Computed values

* a-Si3N4 with 4.3 NH2/nm² and 4.3 NH/nm², reaction N-H* + Ru(EtCp)(dmpd) → N-Ru(EtCp)* + Hdmpd (Ru(EtCp)(dmpd) = (2,4-dimethylpentadienyl)(ethylcyclopentadienyl)ruthenium) at a full inhibitor layer of acetic acid (bound by AcOH + NH2* → C2H3O2* + NH3; 4.3 per nm²), 1.16 nm² cell, gas at 10 Pa: transition-state theory on rev-vdW-DF2//r2SCAN+rVV10 (remark: not checked against measurements; from a constrained structure, not a true saddle; its edge-sharing tetrahedra may be unusually reactive; one patch of a glass that a learned potential made; the slab has a lower form; with estimated vibrations) lg(r_net / s⁻¹) per site, competing pathways excluded, T = 150 °C -27.9, lg(r_net / s⁻¹) per site, competing pathways excluded, T = 250 °C -22.7, lg(r_net / s⁻¹) per site, competing pathways excluded, T = 350 °C -19.2